Simulation summary

compound & symmetry & case & expt. & theory & remark & result \\
\hline
AlAs3N4 & #160 & - & - & HISS & doubtful: it relaxed to a cell whose proportions differ from the given one's by over 8% & computed electronic band gap 1.34 eV \\
PbCl2 & P21/m & +0.5% biaxial strain in the (100) plane & - & r2SCAN & - & energy relative to the unstrained structure 0.151 meV/atom; mean in-plane normal stress in the tension-positive convention 0.158 GPa \\
HgS3SeZn3 & #6 & - & - & SevenNet-l3i5 (machine-learned potential) & - & B_0 58 GPa \\
O4PtRu & #65 & - & - & MS1 & - & V/N 10.7 Å³ per atom \\
AlSSe3W & #38 & - & - & PBEsol & doubtful: the cell and its end members may not have kept one structure & formation energy referenced to the Cmmm phases of WAlS4 and WAlSe4 -23.01 meV/atom \\
BrLiO2Sr2 & #166 & - & - & PBEsol & - & static relative permittivity 7.5 \\
CaGeSe4Tl2 & #121 & - & - & r2SCAN+rVV10 & - & E_f -0.86 eV/atom \\
Hf3S3Se2Te & #146 & - & - & LDA & - & V/N 23.1 Å³ per atom \\
Ge2HgO6Zn & #146 & - & - & HSE12+SOC & - & computed electronic band gap 3.05 eV \\
BaSi6N8O & Imm2 & at 6 GPa & - & r2SCAN & - & V/N 11.6 Å³ per atom \\
Ta5V & #65 & +0.75% biaxial strain in the (010) plane & - & HSE06 & - & computed electronic band gap 0.00 eV \\
ordered In0.2Ga0.8Sb & #44 & - & - & LC-ωPBE & - & computed lowest direct band-gap energy E_dir 4.614 eV \\
AlCoNiTi & #216 & - & - & PBEsol & - & E_f -0.61 eV/atom \\
MgNi2Ga & P63/mmc & - & - & PBEsol & - & E_f -0.31 eV/atom \\
GeO6Sc2Zn & #146 & - & - & vdW-DF3-opt1 & - & hole effective mass m_h* harmonically averaged over directions 1.533 m_e \\
Ga3AlAs2Sb2 & Cmm2 & - & - & HSE06 & - & computed lowest direct band-gap energy E_dir 0.831 eV \\
1T-CCl2Gd2 & - & - & - & r2SCAN+D3(BJ) & - & net spin moment 2.80 μB per atom \\
CdCu2GeS2Se2 & #42 & -3.6% biaxial strain in the (001) plane & - & CAM-B3LYP & - & computed lowest direct band-gap energy E_dir 3.955 eV; energy relative to the unstrained structure 16.79 meV/atom; mean in-plane normal stress in the tension-positive convention -3.499 GPa \\
Ca3Zn5O8 & P3m1 & - & - & PET-MAD-S 1.6 (machine-learned potential) & without LO-TO splitting & ω_max(Γ) 612 cm^-1 \\
hexagonal Gd2O3 & - & -3.6% biaxial strain in the (10-10) plane & unstrained Gd2O3 (Ia-3): band gap 5.3 eV (approximate) & r2SCAN & - & computed electronic band gap 4.05 eV \\
Hf2Sc9Zr & #71 & - & - & MACE-MPA-0 (machine-learned potential) & - & B_0 56 GPa \\
PtSr2Zn & #123 & - & - & PET-OMAD-S (machine-learned potential) & - & Debye temperature from elastic constants 202.9 K \\
Ir3Mg & #65 & on the lattice of Ir3Zn & - & r2SCAN & - & D(E) averaged from about 0.2 eV below to about 0.2 eV above E_F 0.693 states/eV per atom; Fermi velocity averaged over the Fermi surface 5.468 10⁵ m/s; orientationally averaged unscreened plasma frequency 7.298 eV; ρ_0λ averaged over transport directions 6.617 10⁻¹⁶ Ω m² \\
InGa2AlAs4 & I-42m & - & - & sX-LDA & - & computed electronic band gap 1.29 eV \\